Within r2SCAN + harmonic transition-state theory, near-interfacial V_O in an amorphous HfO2/Al2O3 bilayer, both layers amorphous (1.9 Å into the amorphous HfO2 from interface 1, total charge +1, reaction: H in the O vacancy → the vacancy + H on a nearby anion) (remark: one path at one site in one model; only H's modes are counted; no tunnelling; not checked against measurements) is found to have a hydrogen-to-deuterium isotope effect on the forward reaction rate at 125 °C of 1.1, a hydrogen-to-deuterium isotope effect on the forward reaction rate at 400 °C of 1.3, a KIE (k_H/k_D) of the reverse reaction at 125 °C of 3.3 and a KIE (k_H/k_D) of the reverse reaction at 400 °C of 2.3.
Si DB with N_2O backbonding near the Si4O5N2/Si(001) interface (1.9 Å into the amorphous Si4O5N2 from interface 1, total charge +1, reaction: Si-H + H on an anion → bare Si + H2) was studied in r2SCAN + harmonic transition-state theory (remark: one path at one site in one model; the bonds that change differ from those named; the reactants have a lower arrangement; only H's modes are counted; no tunnelling; not checked against measurements), where its hydrogen-to-deuterium isotope effect on the forward reaction rate at 125 °C equals 5.6 and its hydrogen-to-deuterium isotope effect on the forward reaction rate at 400 °C equals 2.9.
Within r2SCAN + harmonic transition-state theory, a near-interface Si dangling bond with two C and one N back-bonds at nitrided SiO2 on 4H-SiC(11-20) (0.6 Å into the 4H-SiC from interface 2, total charge 0, reaction: Si-H → H in one of that atom's back bonds) (remark: one path at one site in one model; only H's modes are counted; no tunnelling; the same calculation in HSE06 missed its lab check) is found to have a hydrogen-to-deuterium isotope effect on the forward reaction rate at 125 °C of 1.9, a hydrogen-to-deuterium isotope effect on the forward reaction rate at 400 °C of 1.6, a KIE (k_H/k_D) of the reverse reaction at 125 °C of 2.2 and a KIE (k_H/k_D) of the reverse reaction at 400 °C of 1.7.
a Si dangling bond back-bonded to three O atoms near the interface of SiO2 on Si0.75Ge0.25(001) strained to Si (3.6 Å into the amorphous SiO2 from interface 2, total charge 0, reaction: Si• + H2 → Si-H + H) was studied in r2SCAN + harmonic transition-state theory (remark: one path at one site in one model; only H's modes are counted; no tunnelling; the same calculation in HSE06 missed its lab check), where its hydrogen-to-deuterium isotope effect on the forward reaction rate at 125 °C equals 5.1 and its hydrogen-to-deuterium isotope effect on the forward reaction rate at 400 °C equals 3.0.
an O vacancy near the interface of amorphous Al2O3 on amorphous InGa3Zn2O8 (1.2 Å into the amorphous Al2O3 from interface 1, total charge 0, reaction: the O vacancy + H2 → 2 H on its cations) was studied in r2SCAN + harmonic transition-state theory (remark: one path at one site in one model; only H's modes are counted; no tunnelling; not checked against measurements), where its hydrogen-to-deuterium isotope effect on the forward reaction rate at 125 °C equals 1.6 and its hydrogen-to-deuterium isotope effect on the forward reaction rate at 400 °C equals 1.6.
Within r2SCAN + harmonic transition-state theory, a Si dangling bond (backed by two Si and one O) near the interface of HfO2/SiO2 on Si(001) (model 2) (0.5 Å into the Si from interface 4, the lower (001) face of Si against SiO2, total charge 0, reaction: Si• + H2 → Si-H + H) (remark: one path at one site in one model; the released atom ends up bonded, not free; only H's modes are counted; no tunnelling; the same calculation in HSE06 missed its lab check) is found to have a hydrogen-to-deuterium isotope effect on the forward reaction rate at 125 °C of 4.2, a hydrogen-to-deuterium isotope effect on the forward reaction rate at 400 °C of 2.8, a KIE (k_H/k_D) of the reverse reaction at 125 °C of 4.3 and a KIE (k_H/k_D) of the reverse reaction at 400 °C of 2.4.
near-interfacial V_O in an amorphous HfO2/InGaZnO4 bilayer, both layers amorphous (6.7 Å into the amorphous InGaZnO4 from interface 2, total charge 0, reaction: the O vacancy + H2 → 2 H on its cations) was studied in r2SCAN + harmonic transition-state theory (remark: one path at one site in one model; may include a change elsewhere in the stack; the reactants have a lower arrangement; only H's modes are counted; no tunnelling; not checked against measurements), where its hydrogen-to-deuterium isotope effect on the forward reaction rate at 125 °C equals 3.4 and its hydrogen-to-deuterium isotope effect on the forward reaction rate at 400 °C equals 2.5.
Within r2SCAN + harmonic transition-state theory, the nitrogen dangling bond backed by two silicon atoms in the vicinity of the interface between a nitrided SiO2 film and (110)-oriented silicon (0.3 Å into the amorphous SiO2 from interface 2, total charge +1, reaction: N-H + H in a bond of the channel → bare N + H2) (remark: one path at one site in one model; a route with other bond changes is lower; only H's modes are counted; no tunnelling; not checked against measurements) is found to have a hydrogen-to-deuterium isotope effect on the forward reaction rate at 125 °C of 3.3, a hydrogen-to-deuterium isotope effect on the forward reaction rate at 400 °C of 2.3, a KIE (k_H/k_D) of the reverse reaction at 125 °C of 1.9 and a KIE (k_H/k_D) of the reverse reaction at 400 °C of 2.0.
Within r2SCAN + harmonic transition-state theory, ordinary Ga–O bond in the vicinity of the interface of amorphous HfO2 on amorphous InGa3Zn2O8 (2.2 Å into the amorphous InGa3Zn2O8 from interface 1, total charge 0, reaction: Ga-O + H2 → Ga-H + H-O) (remark: one path at one site in one model; the bonds that change differ from those named; only H's modes are counted; no tunnelling; not checked against measurements) is found to have a hydrogen-to-deuterium isotope effect on the forward reaction rate at 125 °C of 2.4, a hydrogen-to-deuterium isotope effect on the forward reaction rate at 400 °C of 2.1, a KIE (k_H/k_D) of the reverse reaction at 125 °C of 3.7 and a KIE (k_H/k_D) of the reverse reaction at 400 °C of 2.2.
an O vacancy near the interface between monoclinic HfO2(001) and amorphous SiO2, HfO2 on top (6.0 Å into the amorphous SiO2 from interface 1, total charge 0, reaction: Si-Si + a free H atom → Si• + H-Si, or a bridge of H) was studied in r2SCAN + harmonic transition-state theory (remark: one path at one site in one model; only H's modes are counted; no tunnelling; not checked against measurements), where its hydrogen-to-deuterium isotope effect on the forward reaction rate at 125 °C equals 1.4, its hydrogen-to-deuterium isotope effect on the forward reaction rate at 400 °C equals 1.4, its KIE (k_H/k_D) of the reverse reaction at 125 °C equals 4.2 and its KIE (k_H/k_D) of the reverse reaction at 400 °C equals 2.3.
Within r2SCAN + harmonic transition-state theory, a Si dangling bond back-bonded to three N atoms near the interface of Si3N4 on the polar faces of GaN (5.1 Å into the amorphous Si3N4 from interface 2, the N face, (000-1), of GaN against Si3N4, total charge 0, reaction: Si-H + HF → Si-F + H2) (remark: one path at one site in one model; only H's modes are counted; no tunnelling; not checked against measurements) is found to have a hydrogen-to-deuterium isotope effect on the forward reaction rate at 125 °C of 2.9, a hydrogen-to-deuterium isotope effect on the forward reaction rate at 400 °C of 2.0, a KIE (k_H/k_D) of the reverse reaction at 125 °C of 2.7 and a KIE (k_H/k_D) of the reverse reaction at 400 °C of 2.1.
Within r2SCAN + harmonic transition-state theory, defect-free O site near the all-amorphous interface of SiO2 on InGaZnO4 (0.1 Å into the amorphous SiO2 from interface 2, total charge +1, reaction: O-H → H on another O, sought towards the channel's middle) (remark: one path at one site in one model; only H's modes are counted; no tunnelling; not checked against measurements) is found to have a hydrogen-to-deuterium isotope effect on the forward reaction rate at 125 °C of 2.5, a hydrogen-to-deuterium isotope effect on the forward reaction rate at 400 °C of 1.8, a KIE (k_H/k_D) of the reverse reaction at 125 °C of 3.5 and a KIE (k_H/k_D) of the reverse reaction at 400 °C of 2.3.
Within r2SCAN + harmonic transition-state theory, near-interface V_N, SiO2 on the polar faces of Al0.25Ga0.75N (1.3 Å into the Al0.25Ga0.75N from interface 1, the metal face, (0001), of Al0.25Ga0.75N against SiO2, total charge +2, reaction: H in the N vacancy → the vacancy + H on a nearby anion) (remark: one path at one site in one model; may include a change elsewhere in the stack; only H's modes are counted; no tunnelling; not checked against measurements) is found to have a hydrogen-to-deuterium isotope effect on the forward reaction rate at 125 °C of 1.6, a hydrogen-to-deuterium isotope effect on the forward reaction rate at 400 °C of 1.5, a KIE (k_H/k_D) of the reverse reaction at 125 °C of 4.2 and a KIE (k_H/k_D) of the reverse reaction at 400 °C of 2.4.
Within r2SCAN + harmonic transition-state theory, near-interfacial V_O in an amorphous HfO2/InGaZn4O7 bilayer, both layers amorphous (0.9 Å into the amorphous InGaZn4O7 from interface 2, total charge 0, reaction: the O vacancy + H2 → 2 H on its cations) (remark: one path at one site in one model; more than one step, with one saddle converged; only H's modes are counted, with one too many at the saddle; no tunnelling; not checked against measurements) is found to have a hydrogen-to-deuterium isotope effect on the forward reaction rate at 125 °C of 3.2, a hydrogen-to-deuterium isotope effect on the forward reaction rate at 400 °C of 1.9, a KIE (k_H/k_D) of the reverse reaction at 125 °C of 1.6 and a KIE (k_H/k_D) of the reverse reaction at 400 °C of 1.2.
an As dangling bond (backed by one Al, one Ga and one In) near the interface of Al2O3 on As-terminated In0.5Ga0.5As(001) (1.1 Å into the In0.5Ga0.5As from interface 1, the upper As-terminated (001) face of In0.5Ga0.5As against Al2O3, total charge 0, reaction: among the atoms of As• + H2O, a step that breaks O-H and forms As-H) was studied in r2SCAN + harmonic transition-state theory (remark: one path at one site in one model; a more direct path may be much lower; may include a change elsewhere in the stack; only H's modes are counted; no tunnelling; not checked against measurements), where its hydrogen-to-deuterium isotope effect on the forward reaction rate at 125 °C equals 4.4 and its hydrogen-to-deuterium isotope effect on the forward reaction rate at 400 °C equals 2.4.
an N dangling bond (backed by two Si) near the interface of Si3N4 on Si(001) (1.6 Å into the amorphous Si3N4 from interface 2, total charge 0, reaction: N-H → bare N + H in a nearby bond) was studied in r2SCAN + harmonic transition-state theory (remark: one path at one site in one model; only H's modes are counted, with one too many at the saddle; no tunnelling; not checked against measurements), where its hydrogen-to-deuterium isotope effect on the forward reaction rate at 125 °C equals 3.7, its hydrogen-to-deuterium isotope effect on the forward reaction rate at 400 °C equals 1.9, its KIE (k_H/k_D) of the reverse reaction at 125 °C equals 1.7 and its KIE (k_H/k_D) of the reverse reaction at 400 °C equals 1.3.
Within r2SCAN + harmonic transition-state theory, a Si dangling bond (backed by three Si, a centre of the Pb family) near the interface of Si2N2O layer on Si(001) (0.8 Å into the Si from interface 1, total charge 0, reaction: Si-H → H in one of that atom's back bonds) (remark: one path at one site in one model; only H's modes are counted, with one too many at the saddle; no tunnelling; the same calculation in HSE06 missed its lab check) is found to have a hydrogen-to-deuterium isotope effect on the forward reaction rate at 125 °C of 1.4 and a hydrogen-to-deuterium isotope effect on the forward reaction rate at 400 °C of 1.2.
Within r2SCAN + harmonic transition-state theory, a regular O atom near the interface of amorphous Al2O3 on ZnO(11-20) (2.3 Å into the amorphous Al2O3 from interface 2, total charge +1, reaction: O-H → H on another O, sought towards the channel's middle) (remark: one path at one site in one model; an end point may not be fully relaxed; only H's modes are counted, with one too many at the saddle; no tunnelling; not checked against measurements) is found to have a hydrogen-to-deuterium isotope effect on the forward reaction rate at 125 °C of 1.1, a hydrogen-to-deuterium isotope effect on the forward reaction rate at 400 °C of 1.1, a KIE (k_H/k_D) of the reverse reaction at 125 °C of 1.2 and a KIE (k_H/k_D) of the reverse reaction at 400 °C of 1.1.
a dangling bond of As3≡Ga• type near the GaAs(110)/HfO2 interface (1.0 Å into the GaAs from interface 2, the lower (110) face of GaAs against HfO2, total charge 0, reaction: Ga• + H2 → Ga-H + H) was studied in r2SCAN + harmonic transition-state theory (remark: one path at one site in one model; the released atom ends up bonded, not free; only H's modes are counted; no tunnelling; not checked against measurements), where its hydrogen-to-deuterium isotope effect on the forward reaction rate at 125 °C equals 4.3, its hydrogen-to-deuterium isotope effect on the forward reaction rate at 400 °C equals 2.7, its KIE (k_H/k_D) of the reverse reaction at 125 °C equals 3.2 and its KIE (k_H/k_D) of the reverse reaction at 400 °C equals 2.1.
a regular Hf-O bond near the interface of amorphous HfO2 on amorphous In2O3 (2.0 Å into the amorphous HfO2 from interface 1, total charge 0, reaction: Hf-O + H2 → Hf-H + H-O) was studied in r2SCAN + harmonic transition-state theory (remark: one path at one site in one model; an end point may not be fully relaxed; only H's modes are counted, with one too many at the saddle; no tunnelling; not checked against measurements), where its hydrogen-to-deuterium isotope effect on the forward reaction rate at 125 °C equals 0.9 and its hydrogen-to-deuterium isotope effect on the forward reaction rate at 400 °C equals 1.1.
Within r2SCAN + harmonic transition-state theory, DB_Si (Ge2O back-bond configuration) near the Si0.75Ge0.25(001)/SiO2/HfO2 interface (Si0.75Ge0.25 at the in-plane lattice constant of Si) (0.4 Å into the Si0.75Ge0.25 from interface 4, the lower (001) face of Si0.75Ge0.25 against SiO2, total charge 0, reaction: Si-H + NH3 → Si-NH2 + H2) (remark: one path at one site in one model; only H's modes are counted; no tunnelling; not checked against measurements) is found to have a hydrogen-to-deuterium isotope effect on the forward reaction rate at 125 °C of 5.2 and a hydrogen-to-deuterium isotope effect on the forward reaction rate at 400 °C of 2.8.
Within r2SCAN + harmonic transition-state theory, a C DB backed by three Si atoms near the 4H-SiC(0001)/Al2O3 interface (1.0 Å into the 4H-SiC from interface 2, the C face, (000-1), of 4H-SiC against Al2O3, total charge 0, reaction: C-H → bare C + H in a nearby bond) (remark: one path at one site in one model; only H's modes are counted; no tunnelling; the same calculation in HSE06 missed its lab check) is found to have a hydrogen-to-deuterium isotope effect on the forward reaction rate at 125 °C of 3.6 and a hydrogen-to-deuterium isotope effect on the forward reaction rate at 400 °C of 2.3.
a Ge dangling bond (backed by three Ge) near the interface of GeO2 on Ge(001) (1.5 Å into the Ge from interface 2, total charge 0, reaction: Ge-H → bare Ge + H in a nearby bond) was studied in r2SCAN + harmonic transition-state theory (remark: one path at one site in one model; only H's modes are counted; no tunnelling; not checked against measurements), where its hydrogen-to-deuterium isotope effect on the forward reaction rate at 125 °C equals 1.8, its hydrogen-to-deuterium isotope effect on the forward reaction rate at 400 °C equals 1.6, its KIE (k_H/k_D) of the reverse reaction at 125 °C equals 1.5 and its KIE (k_H/k_D) of the reverse reaction at 400 °C equals 1.4.